Calculated properties

formula & space group & method & remark & mean electron effective mass [m_e] \\
\hline
Ge$_{2}$P$_{2}$Te$_{5}$ & P-3m1, #164 & GGA-PBEsol & doubtful: the gap is so narrow that the bands may be inverted & 0.05 \\
Mg$_{3}$Zn$_{3}$S$_{2}$Se$_{4}$ & Cm, #8 & r²SCAN & - & 0.19 \\
Hg$_{3}$Zn$_{3}$SeS$_{3}$Te$_{2}$ & Cm, #8 & r²SCAN+D3(BJ) & - & 0.07 \\
In3AlSbP3 & Pm & TASK & - & 0.20 \\
Ga$_{2}$AlAs$_{3}$ & C222$_{1}$, #20 & r²SCAN+D4+SOC & - & 0.08 \\
In2GaAl3N6 & P3m1 & GGA-PBEsol & - & 0.17 \\
Ba$_{2}$SeH$_{2}$ & I4/mmm, #139 & GGA-PBEsol & - & 0.45 \\
AlFeB2O6 & R-3 & HISS & not the ground state; doubtful & 5.92 \\
Cd$_{2}$Al$_{2}$Se$_{5}$ & P-3m1, #164 & LDA & - & 0.12 \\
Mg$_{2}$GeSiAs$_{4}$ & I-4, #82 & LAK & doubtful & 0.30 \\
In2Ga2AlP5 & R3m & r²SCAN & - & 0.13 \\
MgSiO$_{3}$ & Ibam, #72 & r²SCAN+D3(BJ) & - & 0.50 \\
BaCdSe2O6 & R-3 & rev-vdW-DF2 & - & 1.56 \\
LiAlI$_{4}$ & I-4, #82 & HSE & doubtful & 0.51 \\
HgZrF$_{6}$ & R-3, #148 & r²SCAN & doubtful: it relaxed to a cell whose proportions differ from the given one's by over 8% & 0.85 \\
ScAgZrS4 & Imma & TASK & - & 0.41 \\
BaCa$_{3}$Se$_{4}$ & Pm-3m, #221 & OFR2 & - & 0.41 \\
Li$_{2}$CaCd$_{2}$Te$_{4}$ & C2/m, #12 & GGA-PBEsol & - & 0.19 \\
Ca3Ga2As4 & C2/c & r²SCAN+SOC & - & 0.36 \\
Li4IrO4 & C2/m & r²SCAN & not the ground state; doubtful & 1.72 \\
MgHg$_{4}$Se$_{2}$Te$_{3}$ & I-4m2, #119 & HISS & - & 0.06 \\
ZnCd$_{3}$SSe$_{2}$Te & Amm2, #38 & r²SCAN & - & 0.10 \\
NaPS$_{2}$ & Cc, #9 & r²SCAN & - & 0.88 \\
Mg$_{3}$Sc$_{2}$O$_{6}$ & R3m, #160 & r²SCAN+D3(BJ)-ATM & - & 0.79 \\
KLiBe2P2 & P-3m1 & MS0 & - & 0.57 \\
Cs$_{2}$LiIrCl$_{6}$ & P-3m1, #164 & mBJ & doubtful & 2.59 \\
Ag$_{4}$Zn$_{2}$Si$_{2}$Se$_{3}$S$_{5}$ & P1, #1 & r²SCAN & - & 0.19 \\
Li4BaBi2 & R-3m & r²SCAN & - & 0.39 \\
MgZnSe$_{2}$ & P3m1, #156 & MVS & - & 0.20 \\
Rb2ZrClI5 & I4mm & r²SCAN & doubtful & 1.24 \\
Rb$_{4}$CsH$_{5}$ & R-3m, #166 & GGA-PBEsol & doubtful & 0.50 \\
Na$_{2}$SiSO$_{6}$ & R3, #146 & GGA-PBEsol & - & 0.61 \\